Simulation summary

With r2SCAN meta-GGA, we obtain for BiCuO$_{2}$ [P6$_{3}$/mmc] a closest Cu–O contact distance of 1.80 Å and a closest Bi–O contact distance of 2.40 Å.
With r2SCAN meta-GGA, we obtain for ScNi$_{4}$Rh [F$\bar{4}$3m] a calculated energy gap of 0.00 eV.
Calculations on CoSn$_{2}$V$_{3}$(PO$_{4}$)$_{6}$ [P1] with HSE06 hybrid DFT yield a largest sphere-integrated Co moment magnitude of 2.61 μ_B and a largest sphere-integrated V moment magnitude of 0.79 μ_B.
With r²SCAN+rVV10, we obtain for C6H8CoO4 [C2/c] a net magnetization of 0.16 μ_B/atom.
With r²SCAN+rVV10, we obtain for Sr$_{2}$CaN [Immm] a principal EFG component V$_{zz}$ at the Sr site of 7.17 ×10²¹ V/m², a quadrupole asymmetry parameter for strontium of 0.11, a Sr quadrupolar coupling constant C$_{Q}$ (absolute value) of 52.9 MHz and a highest zero-field quadrupole resonance frequency of the Sr nuclei of 8.81 MHz.
Calculations on CdTh(AsO4)2 [I-4m2] with HSE06 hybrid DFT yield a calculated energy gap of 5.09 eV.
Calculations on Mn$_{6}$CoRu [Cmmm] with r2SCAN meta-GGA yield a Co magnetic moment of 1.66 μ_B and a Ru magnetic moment of 0.34 μ_B.
With r²SCAN+rVV10 shifted to the HSE06 gap, we obtain for Rb$_{2}$NbBr$_{4}$Cl$_{2}$ [I4/mmm] a n(0) of 1.91, an optical dielectric constant of 3.66, a n at 589 nm of 1.98, a zero-frequency electronic birefringence Δn(0) of 0.018, a birefringence at a wavelength of 589 nm of 0.026 and a direct absorption edge (α = 1 μm⁻¹) of 1.88 eV.